DFT results

gallium bromide GaBr2 (C2/m, No. 12); evGW0@PBEsol; computed smallest direct gap 4.480 eV; 50th-percentile optical transition energy 9.024 eV
Cd4SSe2Te (P-4m2, No. 115), +0.5% uniaxial strain along [001]; Stillinger-Weber (force field); E_strained − E_unstrained 0.132 meV per atom; tension-positive uniaxial stress 0.300 GPa
lead manganese chloride PbMn2Cl6 (P-31m, No. 162); DFT (LDA); effective mass of electrons 1.18 mₑ
W2MoCo (R-3m); DFT-HSE06; total magnetic moment per atom 0.46 μB/atom